| Crystal | Symmetry | System | Method | Remark | Result |
|---|---|---|---|---|---|
| Ta3NbC2N2 | P-6m2 | (11-20)-oriented surface, thickness t = 7.4 Å | r2SCAN+SOC | - | electron work function 4.38 eV |
| BaRh2B2 | I4/mmm | neutral boron-site vacancy (V_B), supercell size: 25 atoms, reference: pure elements | DFT-r2SCAN | - | formation enthalpy 1.72 eV |
| IrRhCo2 | I-4m2 | (1 0 0)-oriented surface, thickness t = 5.4 Å | PET-OMat-S (machine-learned potential) | - | surface energy σ 2.56 J m⁻² |
| B4P2AsSb | Cm | germanium on the arsenic site (Ge_As), 1 out of 4 | DFT (LDA) | doubtful: it includes the strain energy of another functional's geometry | substitutional energy 0.80 eV |
| ordered In0.6Al0.4P | C2/m | - | DFT-PBEsol | - | volume per atom 18.6 Å^3/atom |
| Cd2Hg3ZnSe6 | P3m1 | neutral Se-on-Hg antisite (site 3 of 3), 36-atom cell | DFT-HSE06 | - | theoretical largest energy gap near the Fermi level 0.886 eV; theoretical occupied-unoccupied gap 0.886 eV |
| Bi2Te3-type In2Te3 | R-3m | scandium on the indium site (Sc_In), 1 out of 14 | DFT-r2SCAN | - | mean density of states in a window of roughly ±0.4 eV centred on E_F 0.296 states/eV per atom |
| Sc3Fe2Cu | P4/mmm | - | SevenNet-0 (machine-learned potential) | - | volume per atom 16.0 Å^3/atom |
| Zr2TiCu | P4/mmm | (1 1 0)-oriented surface, thickness t = 8.7 Å | r2SCAN+D3(BJ)-ATM | - | mean density of states in a window of roughly ±0.2 eV centred on E_F 1.202 states/eV per atom |
| Ta2WSe4Te2 | P3m1 | phosphorus on the tellurium site (P_Te) (site 1 of 2), 1 out of 8 | rVV10 | doubtful: the cells may differ in a second way, such as a distortion that only some of them made, so their differences needn't come from the stated change | mean density of states in a window of roughly ±0.4 eV centred on E_F 0.575 states/eV per atom |
| Hf3Zr3Co4Si6 | Amm2 | iron on the cobalt site (Fe_Co) (site 2 of 2), 1 out of 12 | DFT-r2SCAN | - | substitutional energy 0.62 eV |
| Ba2LaCu3O7 | P4mm | chlorine on the oxygen site (Cl_O) (site 3 of 4), 1 out of 28 | DFT-PBEsol | - | mean density of states in a window of roughly ±0.4 eV centred on E_F 0.360 states/eV per atom |
| Al8C3N4 | R-3m | beryllium on the aluminum site (Be_Al) (next to 3 C), 1 out of 24 | r2SCAN+SOC | doubtful: it includes the strain energy of another functional's geometry | substitutional energy 1.11 eV |
| CoCuAl3 | R3m | neutral Al vacancy (next to 3 Co), 35-atom cell | DFT-r2SCAN | - | mean density of states in a window of roughly ±0.4 eV centred on E_F 0.445 states/eV per atom; spin polarisation in the vicinity of the Fermi level -21.34 %; cell spin magnetic moment 11.66 Bohr magnetons; largest single-site spin moment (m_max) 1.777 Bohr magnetons |
| VCrB2 | Amm2 | W substituting for V, 1 in 7 | optB86b-vdW | - | mean density of states in a window of roughly ±0.4 eV centred on E_F 0.556 states/eV per atom |
| NdCoSi3 | I4mm | - | DFT-PBEsol | - | unit cell dimension a 4.043 Å; c-axis length 9.541 Å; mass per unit volume 6.121 g cm⁻³; average nearest-neighbour interatomic distance 2.372 Å; min. internuclear distance 2.217 Å |
| FePt4Pd | - | (101) film, about 11 Å thick, with Ni for the outermost Pt | HSE12s | doubtful | electron work function 4.25 eV |
| IrPd2Te6 | P-31m | - | DFT (LDA) | - | theoretical bandgap 0.00 eV |
| LaMnRuP2 | I-4m2 | neutral La vacancy, 25-atom cell | DFT-r2SCAN | - | mean density of states in a window of roughly ±0.4 eV centred on E_F 0.715 states/eV per atom |
| Cs2AgBiCl6 | I4/m | - | DFT-r2SCAN | - | average electron effective mass 0.40 m_e |
| In5GaTeSe5 | P3m1 | germanium on the gallium site (Ge_Ga), 1 out of 4 | r2SCAN+D3(BJ) | doubtful: the moment doesn't fit the electron count, so bands are partly filled on this k-mesh | theoretical occupied-unoccupied gap 0.000 eV |
| HfTiSnS6 | Cm | - | r2SCAN+D3(BJ) | - | m_h* (harmonic average over directions) 0.890 m_e; median of the energy distribution of optical transitions 4.073 eV; mixing energy relative to HfSn2S6 and HfTi2S6 in the C2/m structure 18.30 meV atom⁻¹ |
| MgAg3Ga3 | R-3 | - | BEEF-vdW | - | mean density of states in a window of roughly ±0.4 eV centred on E_F 0.245 states/eV per atom |
| AgAu3In4O8 | R-3m | - | DFT-PBEsol | - | volume per atom 14.6 Å^3/atom |